DFT results

hybrid DFT (HSE06) gives NaScC₂O₆ in R3̄, rhombohedral a computed energy band gap of 6.0 eV.

hybrid DFT (HSE06) gives CaSiAs₂ in I4̄2d, tetragonal a computed energy band gap of 1.5 eV.